First-principles data

Task: estimate the r2SCAN+rVV10 result for the reaction O-InMe2* + H2O → O-InMe(OH)* + CH4 (co-reactant's ligand exchange; following O-H* + InMe3 → O-InMe2* + CH4; the grafted In is bonded to one O and one OH of the surface) on hydroxylated monoclinic-phase HfO2(-111) at 2.3 terminal plus 2.3 bridging OH per nm² (calculated in a cell of 1.31 square nanometers).
Answer: newly formed In–O bond distance in the final state 2.13 angstrom

Q: What does r2SCAN+rVV10 give for a single Zr adatom at an A step (with a square microfacet) of Ag(111) (remark: this method missed its lab check on barriers; the adatom is metastable, as it's lower once it enters or rearranges the surface; functionals disagree on its spin)?
A: The activation energy for adatom hopping on the upper terrace is 0.029 eV, the activation energy for adatom hopping along the foot of the step is 0.257 eV, the descent saddle-point energy for the hop mechanism, relative to the upper-edge adsorption site is 0.746 eV, the ES barrier for descent by hopping, E_saddle(step) − E_saddle(terrace) is 0.849 eV, the interlayer diffusion barrier by the exchange (push-out) mechanism, from the upper step edge is 0.072 eV and the Ehrlich–Schwoebel barrier for exchange (step-descent saddle energy minus terrace saddle energy) is 0.175 eV.

Q: What does HSE06 on r2SCAN geometries give for an O atom (bonded to 2 Ga and 1 Zn at 1.81 to 1.99 Å) in amorphous ternary oxide containing gallium and zinc in a mole ratio of 5 to 1 (quenched structure 6, no defects) (remark: such values missed their lab check; a learned potential made the glass; the sign means little, as η is near 1)?
A: The C_Q (e²qQ/h) of ¹⁷O is -4.87 MHz.

Q: What does DFT-r2SCAN give for an In atom (bonded to 6 O; 2.59 Å from the defect) at interstitial H (charge -1; as a hydroxyl; nearest metals In at 2.6 Å, In at 2.6 Å, In at 2.6 Å, Ga at 2.7 Å and Zn at 2.9 Å) in amorphous In-Ga-Zn-O (In:Ga:Zn = 5:1:6) (remark: not checked against measurements; a learned potential made the glass; it may ionize in a larger cell; metals trap two of the electrons, and in HSE06 such forms are almost never as stable as charge +1; includes a lasting rearrangement of the glass; without the cell's charged background, about 0.2 eV higher per unit of positive charge; with the core hole its sign may differ)?
A: The initial-state contribution to the In 1s binding energy shift from the average over In atoms in the defect-free film is 0.05 eV and the change in the atom's initial-state In 1s binding energy on introducing the defect is 0.02 eV.

Q: What does DFT-HSE06 give for Ga-site Ca neighboring the O vacancy in beta-gallia [C2/m] (O site with 3 Ga neighbours at a mean 1.91 Å and Ga site with 6 O neighbours at a mean 2.00 Å, magnetic moment 0 μ_B at q = +1 and 1 μ_B at q = 0) (remark: one charge is never the lowest (negative U))?
A: The mass-weighted lattice relaxation ΔQ between the +1 and 0 charge states is 9.75 amu^½ Å and the maximum atomic displacement between charge states +1 and 0 is 1.09 angstrom.

Task: estimate the DFT-HSE06 result for In-site Al neighboring O-site N in bixbyite indium sesquioxide [Ia-3] (charge 0, spin 1/2, on the In site with 6 O at a mean 2.18 Å, about C1 symmetry, nucleus: In with 5 O at 2.14 to 2.29 Å and 1 N at 2.22 Å, 2.22 Å from the atom with the most spin).
Answer: quadrupolar coupling constant C_Q of ¹¹⁵In 105 MHz, quadrupolar asymmetry parameter η_Q 0.74, site spin magnetisation (Voronoi-cell integration) -0.005 electrons, site-projected net spin of s character (PAW sphere) -0.007 electrons, p-projected spin magnetization within the atom's PAW sphere -0.005 electrons and d contribution to the site's PAW-sphere spin magnetisation 0.002 electrons

Q: What does HISS give for C-site P neighboring a H interstitial defect in 4H-carborundum (at the k site of the C sublattice, magnetization 0 μB (charge state +2) and 1 μB (charge state +1), metastable geometry in charge state +1) (remark: one charge is never the lowest (negative U); it has rearranged away from the named sites; the pair isn't bound at some charges; this method missed its lab check)?
A: The E(2+/+) - E_VBM is 3.08 eV and the E_CBM - E(2+/+) is 0.61 eV.

Task: estimate the r2SCAN on r2SCAN+rVV10 geometries result for intact adsorbed ClF3 on Si(100)-(2×1):H,NH2 with one of each on every dimer and all NH2 along the same edge of the row (surface coverage 0.85 nm⁻²) (remark: at best metastable, as a reacted form is lower).
Answer: adsorbate-induced vacuum level shift relative to the adsorbate-free surface 0.59 eV

Q: What does LDA + Landauer transport give for Ru at the Σ17 (410)[001] symmetric tilt grain boundary in fcc Cu (substituting for Cu, 1.26 solute atoms per nm²) (remark: the same calculation in r2SCAN missed its lab check on pure metals' clean boundaries; what a magnetic solute adds depends strongly on the functional; the functionals differ on the solute's moment; may not be converged; its magnetic state is unsure)?
A: The change in specific resistance relative to the clean grain boundary is 0.176 fΩ m², the resistance-area product is 0.301 fΩ m², the average reflection probability R is 25.5 % and the area-normalized Landauer conductance is 0.8486 ×10¹⁵ S/m².

Task: estimate the HSE06 ΔSCF on r2SCAN geometries result for a Zn atom (neighbours O at 1.91, 1.97 and 2.14 Å; H at 1.64 Å; nearest metal In at 3.03 Å; 1.64 Å from the defect) at an O vacancy holding one H (charge -1; as H on metal; the missing O was bonded to 1 In, 1 Ga and 2 Zn; nearest metals Zn at 1.6 Å, Ga at 1.7 Å, Zn at 2.0 Å, In at 2.6 Å and Zn at 3.2 Å) in amorphous In-Ga-Zn-O (In:Ga:Zn = 4:2:3) (remark: not checked against measurements; a learned potential made the glass; it may ionize in a larger cell; metals trap two of the electrons, and in HSE06 such forms are almost never as stable as charge +1; without the cell's charged background, about 0.2 eV higher per unit of positive charge).
Answer: Zn 2p XPS binding energy shift vs. the mean over Zn atoms in the defect-free film 0.13 eV

Task: estimate the DFT-r2SCAN result for an O atom (bonded to 3 In and 1 Zn; 3.13 Å from the defect) at interstitial H (charge -1; as H on metal; nearest metals Zn at 1.7 Å, Zn at 1.8 Å, Zn at 2.4 Å, Zn at 3.0 Å and Zn at 3.3 Å) in amorphous ternary oxide containing indium and zinc in a mole ratio of 1 to 3 (remark: such values missed their lab check; a learned potential made the glass; it may ionize in a larger cell; usually not the lowest form at this charge).
Answer: C_Q (e²qQ/h) of ¹⁷O 2.12 MHz and η_Q 0.84

Task: estimate the ωB97M-V/SMD//B3LYP-D4 result for hydrolytic cleavage of the silicon–nitrogen bond of the SiCN model compound SiF3-NHSi(CH3)3 facilitated by aqueous H3PO4 (plus 3 explicit H2O, etchant conc. 1 M, proceeding associatively on a path other than the lowest found) (remark: this method missed its lab check; ωB97M-V's Si-N barriers are far below those from measured etch rates).
Answer: ΔG‡ at 25 °C (maximum rise in G from the reactants or any prior minimum) 60.3 kJ/mol

Task: estimate the r2SCAN+rVV10 result for a single Pt atom adsorbed on Rh(111) at a biaxial strain of −3% (remark: not checked against measurements; the slab's magnetism may be an artefact).
Answer: minimum activation energy for surface diffusion by hopping 0.194 eV

Q: What does DFT-r2SCAN give for Ti-site Y in titanium monosilicide [Pnma] (remark: not checked against measurements)?
A: The solution energy of Y relative to bulk Y and bulk Ti is 1.21 eV.

Task: estimate the CCSD(T)//ωB97X-D3(BJ) result for the gas-phase ion-pair formation e⁻ + ZnCl2(NHMe2) → ZnCl(NHMe2)⁺ + Cl⁻ + e⁻ (remark: not checked against measurements).
Answer: E_th (thermochemical, 0 K) 6.97 eV

Task: estimate the r2SCAN+rVV10 with HSE06 band edges result for Sb-site P in Al4Sb3As [P-43m] (ordered alloy, under the most favorable growth conditions for the defect, Δμ_P = -0.98 eV and Δμ_Sb = 0 eV relative to the elemental phases) (remark: not checked against measurements).
Answer: defect formation energy of the 0 charge state for E_F at the valence band edge 0.27 eV and E_form (E_F at midgap) 0.27 eV

Q: What does B3LYP-D4/C-PCM give for the first intermediate in the aqueous cleavage of the Si-O bond of Si(OSiH3)2(OH)-OH (a cluster model of SiO2) by HF with H3PO4 (3 further explicit waters, etchant at 1 mol/L, its parts already together, associative path; at this point: adduct)?
A: The distance between the central Si and the leaving O is 1.691 angstrom, the interatomic distance between Si and F in the new bond is 1.745 angstrom and the angle between the newly bound group and the leaving group at the reaction center is 89 deg.

Task: estimate the DFT-PBEsol result for O on N's site next to a vacancy of B in h-BN [P63/mmc] (at the measured lattice, charge -2, C2 symmetry, atom: the defect's O, with 2 B as neighbours).
Answer: highest single-atom vibrational wavenumber with all other atoms frozen 957 cm⁻¹

Q: What does LAK on r2SCAN geometries give for Sb-site-doped GaSb (F-43m) with 2.7×10²⁰ Se atoms per cm³ (1.56% of that sublattice) (periodic doping, neutral charge state, lattice vectors held at pristine r2SCAN+rVV10 values, SOC off) (remark: not checked against measurements)?
A: The band velocity at E_F normalised to the undoped value after correction for band folding by the dopant array is 0.98, the band-unfolding weight on the Fermi surface is 96 %, the site-projected band weight on Se (Fermi surface) is 3.4 % and the replaced-atom character of the undoped band at the Fermi surface is 0.8 %.

Task: estimate the PBE0-D3(BJ)//ωB97X-D3(BJ) result for the gas-phase dissociative electron attachment e⁻ + SeH(NHtBu) → Se(NHtBu)⁻ + H (remark: not checked against measurements).
Answer: E_th (thermochemical, 0 K) 1.35 eV

Task: estimate the rev-vdW-DF2 result for the band of the Mo-O stretch of O bonded to Mo (one mode per cell) at the reacting site before the step MoO2Cl* → MoO2* + Cl* (earlier: MoO2Cl2 dissociates at its bond to Cl) on bare anatase (101) face of TiO2 (cell covering 1.2 square nanometres) (remark: not checked against measurements).
Answer: infrared intensity per cell for polarization perpendicular to the surface 47 km/mol

Q: What does r2SCAN ΔSCF give for a Zn atom (neighbours O at 1.94, 1.95, 2.01, 2.35 and 2.41 Å; nearest metal Zn at 3.00 Å; 2.47 Å from the defect) at interstitial H (charge +1; as a hydroxyl; nearest metals Zn at 2.4 Å, Zn at 2.5 Å, Zn at 2.5 Å, In at 2.6 Å and Zn at 2.6 Å) in amorphous In-Zn oxide (In:Zn = 1:2) (remark: not checked against measurements; a learned potential made the glass; without the cell's charged background, about 0.2 eV higher per unit of positive charge)?
A: The Zn 2p XPS binding energy shift vs. the mean over Zn atoms in the defect-free film is 0.08 eV.

Q: What does transition-state theory with Eckart tunneling on ωB97M-V//ωB97X-D3(BJ) give for the oxidative addition reaction Pt(CH3)2(CO)2 + SiH2Cl2 → PtH(SiHCl2)(CH3)2(CO)2 in the gas phase (remark: this method missed its lab check on rates; may be far slower at low pressure)?
A: The log10 P_rxn (per collision, T = 100 °C, high-pressure limit) is -16.6, the log10 P_rxn (per collision, T = 200 °C, high-pressure limit) is -14.4, the log10 P_rxn (per collision, T = 300 °C, high-pressure limit) is -12.9 and the log10 P_rxn (per collision, T = 400 °C, high-pressure limit) is -11.8.

Task: estimate the PBEsol on r2SCAN geometries result for Ir-site Sn in iridium monosilicide [Pnma] (chemical potentials bounded by the elemental phases or spontaneous vacancy formation, competing compounds not considered) (remark: not checked against measurements).
Answer: defect formation energy of dissolved Sn, Ir-rich chemical potentials, bulk Sn reference 2.32 eV and defect formation energy of dissolved Sn, Si-rich chemical potentials, bulk Sn reference 0.87 eV

Task: estimate the transition-state theory on r2SCAN+rVV10 with PBEsol's prefactor result for a single Sb adatom at an A step (with a square microfacet) of Pt(111) (remark: this method missed its lab check on barriers; the slab's magnetism may be an artefact).
Answer: step-edge diffusion hop rate per path along the lower side of the step at 25 °C 17 s⁻¹, step-edge diffusion hop rate per path along the lower side of the step at 100 °C 3100 s⁻¹, step-edge diffusion hop rate per path along the lower side of the step at 250 °C 1.2e+06 s⁻¹ and step-edge diffusion hop rate per path along the lower side of the step at 400 °C 3.1e+07 s⁻¹

Q: What does DFT-HSE06 give for C on O's site next to Nb on Zr's site in monoclinic ZrO2 [P21/c] (in its lowest form at each charge) (remark: not checked against measurements)?
A: The algebraically smallest eigenvalue of P_ij, the elastic dipole tensor, in the -1 charge state with E_F at the valence-band edge (positive if the crystal expands) is -1.3 eV, the second-largest principal value of the elastic dipole tensor P_ij at q = -1 with the Fermi level at the valence band edge (positive sign for expansion) is -0.6 eV and the largest principal value of the elastic dipole tensor in charge state -1 with the Fermi level at the VBM (positive for lattice expansion) is 3.8 eV.

Q: What does HISS give for Si-site Ge neighboring the O vacancy in low quartz (silicon(IV) oxide) (net spin moment: 0 μB for charge 0, 1 μB for charge -1) (remark: the same atoms are lower as another defect; from an extrapolated curve; such values missed their lab check)?
A: The E_rel (q = -1, from the q = 0 geometry) is 2.20 eV and the Huang–Rhys factor for lattice relaxation after the charge-state change 0 → -1, evaluated in charge state -1 is 84.

Task: estimate the HSE06-D3(BJ)//r2SCAN+rVV10 with a CCSD(T) cluster correction result for the etch step (*N)2(*NH)Ti(NH2) + HF(g) + H2O(g) → (*N)2(*NH)TiF + H2O(g) + NH3(g) (HF replacing NH2, with H2O as the proton's relay; Ti in place of the reacting Si atom) on β-Si3N4(0001) with 6.0 NH2 and 6.0 NH per nm² (1.50 nm² cell) (remark: r2SCAN+rVV10 missed its lab check on barriers; a higher saddle may lie on the way; a proton is already shared or passed in the adsorbed state).
Answer: forward barrier from the adsorbed state 0.55 eV

Task: estimate the RPBE//rev-vdW-DF2 result for bromine loss from adsorbed SiBr2 (SiBr2* → SiBr* + Br*) on the Mo/Si-terminated (110) slab of tetragonal MoSi2.
Answer: activation energy from the adsorbed reactant 0.40 eV and transition-state energy referenced to the vapor-phase reactant -1.56 eV

Task: estimate the DFT-PBEsol result for sulfur at the Σ5 (210)[001] symmetric tilt grain boundary in bcc tungsten (areal solute density 1/0.90 nm⁻²) (remark: the same calculation in r2SCAN missed its lab check).
Answer: minimum segregation energy over all sites, relative to a substitutional site in bulk W (negative if bound) -3.15 eV

Task: estimate the r2SCAN with a full core hole result for an O atom (neighbours Ga at 1.80 Å (which has 4 O), Ga at 2.03 Å (3 O), In at 2.11 Å (5 O); 3.17 Å from the defect) at an O vacancy (charge 0; the missing O was bonded to 1 In and 3 Ga; nearest metals Ga at 1.5 Å, Ga at 2.0 Å, Ga at 2.4 Å, In at 2.5 Å and Ga at 3.2 Å) in amorphous In-Ga-Zn-O (In:Ga:Zn = 1:4:1) (remark: such values missed their lab check; a learned potential made the glass).
Answer: ΔE_onset (O K-edge XAS, relative to the same atom without the defect) -0.85 eV and ΔE_centroid (O K-edge XAS, relative to the same atom without the defect) 0.01 eV

Q: What does HISS give for N on O's site in alpha-Al2O3 [R-3c] (net spin 0 μB at charge +3 and 1 μB at charge +2) (remark: it has rearranged away from the named sites; a lower electronic state was found; such barriers missed their lab check, and real ones can be far lower)?
A: The E_b (Marcus), electron capture, q = +3 is 0.72 eV, the classical barrier to hole trapping by the defect in charge state +2, from configuration-coordinate curves is 0.44 eV and the Marcus barrier for hole capture in charge state +2 is 0.46 eV.